formula; space group; system; method; remark; result
B2 TaW; -; P at infinite dilution; r2SCAN; "it replaces W; with a chemical potential of -0.18 eV for the replaced atom"; heat of solution with respect to the pure elemental solute -0.52 eV
B2 RhAl; -; Te at infinite dilution; r2SCAN; "it replaces Al; with a chemical potential of -2.33 eV for the replaced atom"; heat of solution with respect to the pure elemental solute 2.60 eV
Ni2HfSb; No. 194; Sr at infinite dilution; r2SCAN; "it replaces Hf; with a chemical potential of -1.78 eV for the replaced atom"; heat of solution with respect to the pure elemental solute -0.02 eV
fcc Pt; -; Cu at infinite dilution; r2SCAN; it replaces Pt; "heat of solution with respect to the pure elemental solute -0.55 eV; ΔH_sol at saturation 0.11 eV; ΔV on adding the solute -3.2 Å³ per solute atom; strongest solute–vacancy binding energy among neighboring sites -0.15 eV"
ZrIn3; No. 139; Cu at infinite dilution; r2SCAN; "it replaces In; with a chemical potential of -0.13 eV for the replaced atom"; heat of solution with respect to the pure elemental solute 0.78 eV
NbP; I41md; dilute Ru solute; r2SCAN; "it replaces Nb; with a chemical potential of -2.11 eV for the replaced atom"; heat of solution with respect to the pure elemental solute -0.08 eV
Zr2Ga3; Fdd2; dilute Sn solute; r2SCAN; "it replaces Ga; with a chemical potential of -0.53 eV for the replaced atom"; heat of solution with respect to the pure elemental solute 0.01 eV
H-phase Ti2AlN; -; Mn at infinite dilution; r2SCAN; "it replaces Al; with a chemical potential of -0.78 eV for the replaced atom"; heat of solution with respect to the pure elemental solute 0.22 eV
CrNiSi; No. 62; dilute boron on the silicon site (B_Si); r2SCAN; with a chemical potential of -0.9 eV for the replaced atom; heat of solution with respect to the pure elemental solute 0.07 eV
hcp Ti; -; Sb at infinite dilution; r2SCAN; it replaces Ti; "heat of solution with respect to the pure elemental solute -1.35 eV; ΔH_sol at saturation 0.42 eV; ΔV on adding the solute 2.5 Å³ per solute atom; strongest solute–vacancy binding energy among neighboring sites 0.31 eV"
δ-TaN; -; dilute vanadium on the tantalum site; r2SCAN; with a chemical potential of -0.6 eV for the replaced atom; heat of solution with respect to the pure elemental solute -1.66 eV
ScTi2N3; No. 71; Al at infinite dilution; r2SCAN; "it replaces Sc; with a chemical potential of -3.35 eV for the replaced atom"; heat of solution with respect to the pure elemental solute -1.20 eV